DFT results

4H-silicon carbide [P63mc, hexagonal], Zr atom occupying a C lattice site (Zr_C), 4H polytype, quasi-cubic (k) C site, charge +1, 1 unpaired electron, Zr relaxed off the site, no free-carrier scattering, averaged over directions
functional: PBEsol (partly with r2SCAN force constants) + T-matrix and Boltzmann transport
remark: the same calculation in r2SCAN missed its lab check on dopants that give free carriers; the defect's scattering is probably a little low; leaves out scattering by the defect's spin or reorientation; rough, as it's largely extrapolated to long waves; from a small supercell, whose images affect the defect strongly
lattice thermal conductivity at 300 K (1e21 defects/cm³): 45.2 W/(m K)

free-standing 2H-MoS2 monolayer with Ag at the S site
functional: r2SCAN+rVV10
remark: such values missed their lab check
transition level above valence band (+1/0): 0.62 eV
transition level below conduction band (+1/0): 1.14 eV
transition level relative to the vacuum level (+1/0): -5.54 eV
transition level above valence band (0/-1): 1.58 eV
transition level below conduction band (0/-1): 0.19 eV
transition level relative to the vacuum level (0/-1): -4.58 eV

gas-phase dissociative ionization e⁻ + Zr(NMe2)(OH)2 → Zr(OH)2⁺ + NMe2 + 2 e⁻
functional: ωB97M-V//ωB97X-D3(BJ)
remark: not checked against measurements
thermochemical threshold energy at 0 K: 10.09 eV

oxygen vacancy (V_O) close to the interface between amorphous SiO2 and amorphous InGaZnO4 (model 2), 0.5 Å into the amorphous InGaZnO4 from interface 2
functional: TASK
remark: one site in one model; a metastable level in HSE06; the same calculation in HSE06 missed its lab check
transition level above valence band of amorphous InGaZnO4 (+1/0): 1.01 eV

host In-O bond close to the interface of an amorphous Al2O3 film on amorphous InGaZnO4, 3.3 Å into the amorphous InGaZnO4 from interface 2, total charge 0, reaction: In-O + H2 → In-H + H-O
functional: RPBE + transition-state theory with a kT/h prefactor
remark: one path at one site in one model; may include a change elsewhere in the stack; not checked against measurements
log10 of the zero-point-corrected forward rate per second (at 125 °C): -0.3
log10 of the zero-point-corrected forward rate per second (at 400 °C): 5.3

InGaZnO4 [P2/m], vacancy of Ga next to a vacancy of O, with its cations ordered, on the O site with 2 Ga + 2 Zn neighbours at a mean 1.99 Å, net spin 2 μB at charge +1 and 1 μB at charge 0
functional: HISS + one-dimensional multiphonon theory with HSE06 coupling
remark: one charge is never the lowest (negative U); from an extrapolated curve; near or past the s-wave limit, so it only shows fast capture; such values missed their lab check badly, and real capture can be far faster
direct multiphonon capture cross-section at 300 K (hole capture at charge 0): 2e-14 cm²

niobium trialuminide [I4/mmm, tetragonal], Nb antisite on the Al site (Nb_Al), site of multiplicity 2 and symmetry 4/mmm, D022 structure
functional: PBEsol + dilute-defect thermodynamics
remark: not checked against measurements
effective (Arrhenius) formation energy at 300 °C (stoichiometric crystal): 1.74 eV
effective (Arrhenius) formation energy at 300 °C (0.2 at.% excess Al): 4.06 eV
effective (Arrhenius) formation energy at 300 °C (0.2 at.% excess Nb): 0.00 eV

amorphous In-Ga-Zn oxide (In:Ga:Zn = 1:2:1), O atom (neighbours Ga at 2.00 Å (which has 5 O), Zn at 2.10 Å (5 O), In at 2.11 Å (5 O), In at 2.12 Å (5 O)), defect-free, quenched sample 2, 1 eV broadening, energy scale calibrated to ZnO's measured peak
functional: r2SCAN with a full core hole
remark: such values missed their lab check; a learned potential made the glass
onset of the O K-edge absorption (where the cross-section reaches 0.25 Mb): 531.65 eV
centroid of the O K-edge absorption (over 528 to 548 eV): 538.81 eV
peak energy of the O K-edge absorption (1st of 4 peaks): 535.0 eV
peak energy of the O K-edge absorption (2nd of 4 peaks): 537.1 eV
peak energy of the O K-edge absorption (3rd of 4 peaks): 540.5 eV
peak energy of the O K-edge absorption (4th of 4 peaks): 544.4 eV

gaseous CoF(NH2), name: amidofluorocobalt
functional: ωB97M-V//ωB97X-D3(BJ)
remark: not checked against measurements
vertical ionization energy: 9.42 eV
vertical electron affinity: 1.36 eV
adiabatic electron affinity: 1.47 eV
anion vertical detachment energy: 1.61 eV

P at the Σ = 9 (221)[1-10] symmetric tilt grain boundary in fcc Rh, interstitial, 1.15 solute atoms per nm²
functional: LAK + Landauer transport
remark: the same calculation in r2SCAN missed its lab check on pure metals' clean boundaries; may not be converged
specific resistance added to the clean boundary's: 0.031 fΩ m²
specific resistance: 0.427 fΩ m²
mean electron reflection probability: 49.3 %
Landauer conductance per area: 1.153 ×10¹⁵ S/m²

gas-phase reaction Co(iPr-amd)2 → Co(iPr-amd) + iPr-amd, iPr-amd: N,N'-diisopropylacetamidinate
functional: a collision-limit estimate on r2SCAN-D4//PBE0-D3(BJ) with Lindemann falloff
remark: not checked against measurements
log10 of an upper bound on the rate constant in s⁻¹ (300 °C, in 100 Pa of N2): -15.6

aqueous conversion of [Ni(NH2O)(H2O)5]⁺ (octahedral, triplet, ligand bound by 1 amine N) to [Ni(NH2OH)(OH)(H2O)4]⁺ (octahedral, triplet, ligand bound by 1 O on N, protonated at amine N), balanced by liquid water; ligand, in any protonation state: hydroxylamine
functional: LC-ωPBE-D3(BJ)/SMD//B3LYP-D4 with no outer waters
remark: not checked against measurements
standard Gibbs energy change at 25 °C: -3.3 kJ/mol